Computed values

r2SCAN+rVV10 shifted to the HSE06 gap gives RbCrP₂SeS₆ (#5) a n(0) of 2.29, an ion-clamped dielectric constant of 5.25, a refractive index n (λ = 589 nm) of 2.42, a long-wavelength birefringence of 0.219, a Δn(589 nm) of 0.284 and a V-number of 13.

r2SCAN meta-GGA gives Rh₂MnIn (#225) a d ln M/d ln V of 0.36 and a bulk modulus of 174 GPa.

r2SCAN meta-GGA predicts that Ag₂GaSbS₄ (#31) has an EFG tensor eigenvalue Vzz for Sb of -17.3 ×10²¹ V/m², a (Vxx − Vyy)/Vzz at the Sb site of 0.15, a Sb quadrupolar coupling constant CQ (absolute value) of 227 MHz and a highest pure quadrupole resonance frequency of antimony of 67.6 MHz.

r2SCAN+rVV10 gives C₆H₈N₁₀O₁₁ (#2) a number of electrons in occupied 2p states per C atom of 2.3, a C 2p-band center vs. VBM (occupied states) of -5.57 eV, a number of electrons in occupied 1s states per H atom of 0.4, a H 1s-band center vs. VBM (occupied states) of -7.45 eV, a number of electrons in occupied 2p states per O atom of 4.3 and an O 2p-band center vs. VBM (occupied states) of -3.61 eV.